[r²SCAN+D3(BJ)-ATM] ordered Ga₀.₆₂₅Al₀.₃₇₅As₀.₇₅Sb₀.₂₅ (#6), Sb-site Se (next to 1 Al and 3 Ga), on 1 of 4 sublattice sites (remark: doubtful): substitution energy = -0.1 eV
[DFT-r2SCAN] Sc2TeSe (R-3m), (11-20) surface, 13.8 Å film: mean distance to the nearest neighbour = 2.716 Å, distance between the film's outermost nuclei = 12.44 Å, shortest distance between two atoms = 2.556 Å
[DFT-r2SCAN] Nb₄AuAlC₂ (niobium gold aluminum carbide) (#187): volume = 15 Å³/atom
[vdW-DF3-opt2] intermetallic Cu₅Al (#189), (101̄0) surface, 3.8 Å slab: work function = 4.6 eV
[AM05] Cs₂Ag₂CrTe₄ (cesium silver chromium telluride) (#12): calculated band gap = 0.0 eV
[HSE12s] Ca5S4Se (C2/m), (010) surface, 6.0 Å film: calculated smallest direct gap = 2.248 eV
[DFT-r2SCAN] LiBa₂RuO₆ (lithium barium ruthenium oxide) (#166): lattice constant a = 5.706 Å, lattice constant c = 28.02 Å
[DFT-HSE06] Ca₂WO₅ (calcium tungsten oxide) (#5), Ca-site Ag, on 1 of 8 sublattice sites: calculated widest gap near the Fermi level = 2.538 eV, calculated gap between filled and empty levels = 2.201 eV, net spin moment of the cell = 1 μB, largest spin moment on one atom = 0.455 μB
[DFT-r2SCAN] intermetallic ZrAuCu, (100) thin film, approximately 8 Å thick, with Ti on the outermost Au sites: net magnetic moment = 0.5 μB/atom
[DFT-r2SCAN] AlIn₂NiIr₂Ti₃ (#38): volume = 16 Å³/atom
[DFT-HSE06] MoNiB₂ (molybdenum nickel boride) (#62), (001) surface, 4.5 Å slab (remark: doubtful): work function = 4.3 eV
[DFT-r2SCAN] Co2NiCu3 (P3m1), (11-20) surface, 3.7 Å film: density of states within about 0.2 eV of the Fermi level = 0.621 states/eV per atom, spin polarisation near the Fermi level = -61.49 %, largest spin moment on one atom = 2.148 μB
[DFT (LDA)] LiNbO3-type TiMgO₃, Mg-site P, on 1 of 8 sublattice sites: net spin moment of the cell = 1 μB, largest spin moment on one atom = 0.213 μB
[DFT-r2SCAN] intermetallic SrPdIn (#189), (101̄0) surface, 13.0 Å slab: work function = 2.5 eV
[PBEsol+SOC] rutile MgF₂ (#136), F-site O, 12.5% O-doped: net spin moment of the cell = 1 μB, largest spin moment on one atom = 0.721 μB, largest orbital moment on one atom, in size = 0.008 μB
[optPBE-vdW] Ga4PAsSb2 (Amm2), neutral Ga interstitial, 32-atom cell, from the pure elements (remark: doubtful: it includes the strain energy of another functional's geometry): formation energy = 2.0 eV
[N12] ordered Hf₀.₂₅Zr₀.₇₅Co (#47), neutral Hf vacancy defect, simulation box of 32 atoms: density of states within about 0.4 eV of the Fermi level = 0.961 states/eV per atom
[DFT-HSE06] tetragonal TiPbO₃ (#99), Ti-site vanadium, 12.5% V-doped (remark: doubtful: differences from other cells or methods may come from unequal k-meshes, smearings or other settings): largest spin moment on one atom = 0.773 μB
[DFT-r2SCAN] intermetallic IrRh₂CoAl₄ (#166), (112̄0) surface, 4.2 Å slab: net magnetic moment = 0.2 μB/atom
[DFT-PBEsol] intermetallic La₃Y₂Sc₄Ga₆ (#22): volume = 24 Å³/atom
[DFT (LDA)] L12 Ni₃Ge: density of states within about 0.2 eV of the Fermi level = 0.588 states/eV per atom, mean Fermi velocity = 1.441 10⁵ m/s
[DFT-r2SCAN] intermetallic Ag₄Cu (#123), (110) surface, 4.0 Å slab (remark: doubtful): density of states within about 0.2 eV of the Fermi level = 0.358 states/eV per atom
[DFT-PBEsol] Bi₃O₄I (#123): volume = 19 Å³/atom
[DFT (LDA)] ordered HgS₀.₅Te₀.₅ (#122), neutral Te-on-Hg antisite, 32-site supercell, all Δμ = 0 relative to the elemental phases (remark: doubtful: it includes the strain energy of another functional's geometry): formation energy = 1.6 eV
[SOGGA] ordered RbKCdSn₀.₅Si₀.₅ (#38): volume = 36 Å³/atom
[vdW-DF3-opt2] Ti4GeC2Bi (P-6m2), neutral Ti-on-Bi antisite, 32-atom cell: density of states within about 0.4 eV of the Fermi level = 0.628 states/eV per atom
[HSE06+D3] Sc₄TeSe₃Cl₄ (#42): mean distance from Te to its 4 nearest neighbours = 2.856 Å
[DFT-r2SCAN] intermetallic Ni₃Fe (#194), (0001) surface, 8.0 Å slab: mean distance to the nearest neighbour = 2.447 Å, distance between the film's outermost nuclei = 6.006 Å, shortest distance between two atoms = 2.445 Å
[DFT-r2SCAN] BaTiSe3 (P3m1), As substituting for Se (9-fold site), 16.7% As: lattice constant a = 4.589 Å, lattice constant c = 7.473 Å, mean distance from the doped site to its 9 nearest neighbours = 3.069 Å, change in volume per atom = 0.025 %
[SevenNet-0 (machine-learned potential)] intermetallic SrMgLaIn (#99): shear modulus (Hill average) = 10.37 GPa, Young's modulus (Hill average) = 28.14 GPa, elastic constant C11 = 41.71 GPa, elastic constant C12 = 29.85 GPa, elastic constant C13 = 28.56 GPa, elastic constant C33 = 37.35 GPa
[DFT-PBEsol] FrSnTe3 (P-1), Pb substituting for Sn, 1 in 6: substitution energy = 0.3 eV
[HSE06+D3(BJ)] 2H-NbSe₂, Se-site Cl, on 1 of 16 sublattice sites (remark: doubtful: the cells may differ in a second way, such as a distortion that only some of them made, so their differences needn't come from the stated change): density of states within about 0.4 eV of the Fermi level = 0.433 states/eV per atom